At the RPBE//rev-vdW-DF2 level, AlCl4(ads) → AlCl3(ads) + Cl(ads) on Al-terminated Al3Ti(110) shows an intrinsic activation energy of the surface step, from the adsorbed reactant of 0.00 eV.
According to r2SCAN+rVV10//rev-vdW-DF2, the reaction CHOH* → HCO* + H* on Rh(211) (remark: the same calculation in rev-vdW-DF2 missed its lab check; the slab's lower magnetic state isn't used) has an intrinsic activation energy of the surface step, from the adsorbed reactant of 0.68 eV.
According to rev-vdW-DF2, cyclo[CH(SiH3)CHCHCHCH]* decomposition to adsorbed cyclopentadienyl and SiH3* over Si-terminated tetragonal MoSi2(112) (remark: this method missed its lab check; a much lower path may exist) has an intrinsic activation energy of the surface step, from the adsorbed reactant of 1.47 eV and a transition-state energy referenced to the vapour-phase reactant of -0.23 eV.
According to RPBE//rev-vdW-DF2, *CH2NH2 → *CH2 + *NH2 on the Si-terminated (112) facet of tetragonal-phase WSi2 has an intrinsic activation energy of the surface step, from the adsorbed reactant of 1.08 eV.
According to optB88-vdW//rev-vdW-DF2, the reaction Ru(hfac)2* → Ru(hfac)* + hfac* on Ru(0001) (hfac: hexafluoroacetylacetonate) (remark: the same calculation in rev-vdW-DF2 missed its lab check) has an intrinsic activation energy of the surface step, from the adsorbed reactant of 1.02 eV.
At the optB88-vdW//rev-vdW-DF2 level, the reaction PtCl2(CO)* → PtCl2* + CO* on Si-terminated PtSi(011) (axes b < a < c) (remark: the same calculation in rev-vdW-DF2 missed its lab check) shows an intrinsic activation energy of the surface step, from the adsorbed reactant of 1.18 eV.
At the RPBE//rev-vdW-DF2 level, the reaction Mo((CH3)3CN)2(N(CH3)2)2* → Mo((CH3)3CN)2(N(CH3)2)* + N(CH3)2* on Mo(110) precovered with 4.6 NH per nm² (1.75 nm² surface supercell) (remark: the reactant is unbound in this method, so this means little) shows an intrinsic activation energy of the surface step, from the adsorbed reactant of 0.30 eV.
According to RPBE//rev-vdW-DF2, the loss of one O atom from adsorbed CCCHCHCHCHCHO to the Cu(111) surface, leaving CHCHCHCHCHCC* and O* has an intrinsic activation energy of the surface step, from the adsorbed reactant of 1.32 eV.
At the r2SCAN+rVV10//rev-vdW-DF2 level, C2H2(ads) → CHC(ads) + H(ads) on Si-terminated NiSi2(111) (remark: the same calculation in rev-vdW-DF2 missed its lab check) shows an intrinsic activation energy of the surface step, from the adsorbed reactant of 1.67 eV and a transition-state energy referenced to the vapour-phase reactant of -0.46 eV.
At the optB88-vdW//rev-vdW-DF2 level, CH2NH* → CHNH* + H* on Si/Ti-terminated Ti5Si3(0001) (remark: the same calculation in rev-vdW-DF2 missed its lab check; the program warned about an electronic state) shows an intrinsic activation energy of the surface step, from the adsorbed reactant of 0.46 eV and a transition-state energy referenced to the vapour-phase reactant of -2.27 eV.
At the RPBE//rev-vdW-DF2 level, the dissociation of NO* into N* and O* on Si-terminated C49 TiSi2(021) (lattice parameters a < c < b) (remark: the surface itself rearranges) shows an intrinsic activation energy of the surface step, from the adsorbed reactant of 0.08 eV.
At the r2SCAN+rVV10//rev-vdW-DF2 level, the reaction CCHCHO* → CCHCO* + H* on Ir(111) (remark: the same calculation in rev-vdW-DF2 missed its lab check) shows an intrinsic activation energy of the surface step, from the adsorbed reactant of 0.68 eV.
According to optB88-vdW//rev-vdW-DF2, the loss of one H atom from adsorbed CH3C(O)O to the Ni(111) surface, leaving CH2C(O)O* and H* (remark: the same calculation in rev-vdW-DF2 missed its lab check) has an intrinsic activation energy of the surface step, from the adsorbed reactant of 1.32 eV.
At the optB88-vdW//rev-vdW-DF2 level, the transfer of one hydrogen atom from adsorbed CH2NH to the Mo/N-terminated β-Mo2N(001) surface to leave adsorbed CH2N (remark: the same calculation in rev-vdW-DF2 missed its lab check) shows an intrinsic activation energy of the surface step, from the adsorbed reactant of 1.26 eV and a transition-state energy referenced to the vapour-phase reactant of -1.19 eV.
At the RPBE//rev-vdW-DF2 level, the reaction CH* → C* + H* on N-terminated ε-TaN(10-11) shows an intrinsic activation energy of the surface step, from the adsorbed reactant of 1.98 eV.
At the rev-vdW-DF2 level, CH3CCHCCH3* → CH3CCHCCH2* + H* on Al/Sc-terminated Al3Sc(111) (remark: this method missed its lab check) shows an intrinsic activation energy of the surface step, from the adsorbed reactant of 0.95 eV.